{"compound": "initially bare Mo(211), after adsorbing 6.2 S per nm²", "system": "removal of one surface atom as Mo(g), 0.97 nm² cell", "method": "rev-vdW-DF2//r²SCAN+rVV10", "remark": "not checked against measurements; an upper bound; r2SCAN+rVV10's magnetism here may be an artefact", "removal energy (at the easiest site found, with any ligands taken from the surface) [eV]": 7.12}
{"compound": "GaF3 in its bulk form", "space_group": "R-3c", "system": "etch reaction GaF3(s) + pyridine(g) → GaF3(py)(g) (py = pyridine)", "method": "r²SCAN+rVV10", "overall reaction energy per atom removed [eV]": 1.06}